Computed values

With vdW-DF2, we obtain for HfCl4 adsorbed on bare Cu(100) (coverage 0.99 per nm², intact) a length of the shortest adsorbate-to-surface Hf-Cu bond of 2.58 Å.